First-principles data

r²SCAN+rVV10 gives BiGa2As (P-4m2, No. 115) a plasmonic quality −ε1/ε2 at 1064 nm of 0.00, a reflectance at 1064 nm of 44 %, a transmittance of daylight through a film 10 nm thick of 33 % and a contrast of the reflectance between polarisations at 1064 nm of 3 points.

r²SCAN gives SrSbSe2F (P4/nmm, No. 129) a plasmonic quality −ε1/ε2 at 1064 nm of 0.00, a reflectance at 1064 nm of 54 % and a contrast of the reflectance between polarisations at 1064 nm of 47 points.